Calculated properties

We ran PET-OMAD-S (machine-learned potential) on rhombohedral Mg₄STe₃ (R3m, rhombohedral) and found that its C44 is 10.01 GPa, its Poisson's ratio (Voigt–Reuss–Hill average) is 0.358, its aggregate compressional wave velocity V_P is 3.923 km s⁻¹, its aggregate shear-wave velocity V_S is 1.847 km s⁻¹ and its elastic-constant Debye temperature T_D is 198.4 K.

We ran PBEsol on cubic ScAlO₃ (Pm-3m, cubic) and found that its C44 is 129.8 GPa, its Poisson's ratio (Voigt–Reuss–Hill average) is 0.234, its aggregate compressional wave velocity V_P is 9.696 km s⁻¹, its aggregate shear-wave velocity V_S is 5.711 km s⁻¹ and its elastic-constant Debye temperature T_D is 892.9 K. In experiments on ScAlO3 (Pnma), the transverse speed of sound is 4.86 km/s (polycrystal, bulk density 4.15 g/cm3). In experiments on ScAlO3 (perovskite, Pnma), the longitudinal speed of sound is 10.08 km/s (isotropic aggregate value).

We ran MACE-MPA-0 (machine-learned potential) on Ge4C (R3m) and found that its C44 is 28.29 GPa, its Poisson's ratio (Voigt–Reuss–Hill average) is 0.343, its Vickers hardness (empirical model) is 4.531 GPa, its aggregate compressional wave velocity V_P is 4.775 km s⁻¹, its aggregate shear-wave velocity V_S is 2.337 km s⁻¹ and its elastic-constant Debye temperature T_D is 296.6 K.

We ran PET-OMAD-S (machine-learned potential) on tetragonal Hf₂ZnCu (P4/mmm, tetragonal) and found that its C44 is 64.55 GPa, its Poisson's ratio (Voigt–Reuss–Hill average) is 0.366, its aggregate compressional wave velocity V_P is 3.769 km s⁻¹, its aggregate shear-wave velocity V_S is 1.732 km s⁻¹ and its elastic-constant Debye temperature T_D is 226.6 K.

When tetragonal Mg₅Co (P4/mmm, tetragonal) is calculated with MACE-MPA-0 (machine-learned potential) (remark: doubtful: it relaxed to a cell whose proportions differ from the given one's by over 8%), the C44 is 30.04 GPa, the Poisson's ratio (Voigt–Reuss–Hill average) is 0.295, the aggregate compressional wave velocity V_P is 5.417 km s⁻¹, the aggregate shear-wave velocity V_S is 2.923 km s⁻¹ and the elastic-constant Debye temperature T_D is 359.1 K.

When LaIr3Rh2 (P6/mmm) is calculated with PET-OMat-S (machine-learned potential), the C44 is 71.84 GPa, the Poisson's ratio (Voigt–Reuss–Hill average) is 0.339, the aggregate compressional wave velocity V_P is 4.494 km s⁻¹, the aggregate shear-wave velocity V_S is 2.220 km s⁻¹ and the elastic-constant Debye temperature T_D is 283.9 K.

We ran PET-OMat-S (machine-learned potential) on Ir2NiGa (P4/mmm) and found that its C44 is 141.9 GPa, its Poisson's ratio (Voigt–Reuss–Hill average) is 0.348, its aggregate compressional wave velocity V_P is 4.623 km s⁻¹, its aggregate shear-wave velocity V_S is 2.232 km s⁻¹ and its elastic-constant Debye temperature T_D is 314.4 K.

We ran PET-MAD-S 1.6 (machine-learned potential) on tetragonal NbPt₃ (P4/mmm, tetragonal) and found that its C44 is 90.53 GPa, its Poisson's ratio (Voigt–Reuss–Hill average) is 0.306, its aggregate compressional wave velocity V_P is 4.180 km s⁻¹, its aggregate shear-wave velocity V_S is 2.208 km s⁻¹ and its elastic-constant Debye temperature T_D is 292.4 K.

When tetragonal AgCd₂InO₄ (I-42m, tetragonal) is calculated with PBEsol, the C44 is 14.38 GPa and the Poisson's ratio (Voigt–Reuss–Hill average) is 0.462.

We ran PBEsol on AgIn2PS2 (I-4m2) and found that its C44 is 25.20 GPa, its Poisson's ratio (Voigt–Reuss–Hill average) is 0.358, its aggregate compressional wave velocity V_P is 4.292 km s⁻¹, its aggregate shear-wave velocity V_S is 2.020 km s⁻¹ and its elastic-constant Debye temperature T_D is 233.4 K.

When Zn2CdAl2 (I4/mmm) is calculated with PET-MAD-S 1.6 (machine-learned potential), the C44 is 10.88 GPa and the Poisson's ratio (Voigt–Reuss–Hill average) is 0.412.

We ran PET-OMat-S (machine-learned potential) on LuNiCuZn (R3m) and found that its C44 is 28.28 GPa, its Poisson's ratio (Voigt–Reuss–Hill average) is 0.321, its aggregate compressional wave velocity V_P is 3.711 km s⁻¹, its aggregate shear-wave velocity V_S is 1.907 km s⁻¹ and its elastic-constant Debye temperature T_D is 250.8 K.

We ran PBEsol on RbNaLiP (R3m) and found that its C44 is 4.54 GPa, its Poisson's ratio (Voigt–Reuss–Hill average) is 0.262, its aggregate compressional wave velocity V_P is 3.710 km s⁻¹, its aggregate shear-wave velocity V_S is 2.108 km s⁻¹ and its elastic-constant Debye temperature T_D is 230.2 K.

We ran MACE-MPA-0 (machine-learned potential) on tetragonal NaLiSeO₄ (I-4, tetragonal) and found that its C44 is 11.15 GPa, its Poisson's ratio (Voigt–Reuss–Hill average) is 0.356, its aggregate compressional wave velocity V_P is 4.184 km s⁻¹, its aggregate shear-wave velocity V_S is 1.978 km s⁻¹ and its elastic-constant Debye temperature T_D is 265.8 K.

When tetragonal Ba₂CaRuSe₆ (I4/m, tetragonal) is calculated with SevenNet-l3i5 (machine-learned potential), the C44 is 10.28 GPa, the Poisson's ratio (Voigt–Reuss–Hill average) is 0.362, the aggregate compressional wave velocity V_P is 3.351 km s⁻¹, the aggregate shear-wave velocity V_S is 1.556 km s⁻¹ and the elastic-constant Debye temperature T_D is 171.1 K.

We ran SG4 on hexagonal BaBi (P-6m2, hexagonal) and found that its C44 is 17.30 GPa, its Poisson's ratio (Voigt–Reuss–Hill average) is 0.297, its aggregate compressional wave velocity V_P is 2.645 km s⁻¹, its aggregate shear-wave velocity V_S is 1.420 km s⁻¹ and its elastic-constant Debye temperature T_D is 134.0 K.